{"formula": "RuAl", "sg": "Pm-3m", "case": "P trapped at a vacancy of Ru, P next to 7 Ru and 4 Al, one Al atom moved from its own site to a site of Ru", "xc": "RPBE on rescaled r²SCAN geometries", "remark": "not checked against measurements", "vacancy trapping energy of interstitial phosphorus neglecting zero-point energy (positive when trapping is favorable) [eV]": 4.31, "zero-point-corrected vacancy binding energy E_bind of interstitial P (ZPE from r2SCAN, positive when binding is favorable) [eV]": 4.35}